First-principles data

| Crystal | Symmetry | System | Functional | Remark | Result |
|---|---|---|---|---|---|
| Zr4ZnC2Bi | P-6m2 | +1% biaxial strain in the (10-10) plane | GGA-PBEsol | - | calculated bandgap energy 0.00 eV |
| C$_5$H$_{12}$Cl$_2$N$_4$OZn | P$\bar{1}$, No. 2 | at a pressure of 6 GPa | r2SCAN+D3(BJ) | doubtful: two programs disagree under rVV10 | hole eff. mass (directional harmonic avg.) 5.394 m_e |
| GaRhLi$_2$ | F$\bar{4}$3m, No. 216 | +2.4% equibiaxial strain in (001) | HSE12s | - | average DOS within approximately ±0.2 eV of the Fermi level 0.278 states/eV per atom; mean carrier speed at the Fermi energy 9.132 10⁵ m/s; average in-plane normal stress (+ tensile, − compressive) 1.931 GPa |
| rubidium hexafluoroiridate(V) (RbIrF$_6$) | R$\bar{3}$m, No. 166 | - | r²SCAN | - | total magnetic moment per atom 0.25 μ_B/atom |